We ran HISS on the Ga_Si-Zr_Si complex in quartz (silica) (P3₂21) (net spin 2 μB at charge +1 and 1 μB at charge 0, in a metastable form at charge 0) (remark: it has rearranged away from the named sites; the same atoms are lower as another defect; one vibration describes it poorly; from an extrapolated curve; such values missed their lab check) and found that its S_HR in charge state +1, from the geometry of charge state 0 is 88.

We ran HISS on Ni on La's site in hexagonal La2O3 (P-3m1) (net spin 2 μB at charge -1 and 1 μB at charge -2, in a metastable form at charge -2) (remark: it has rearranged away from the named sites; one vibration describes it poorly; such values missed their lab check) and found that its S_HR in charge state -1, from the geometry of charge state -2 is 44, its effective harmonic phonon energy of the q = -1 potential energy curve in the -1/-2 configuration coordinate diagram is 31 meV, its S_HR in charge state -2, from the geometry of charge state -1 is 83 and its effective harmonic phonon energy of the q = -2 potential energy curve in the -1/-2 configuration coordinate diagram is 18 meV.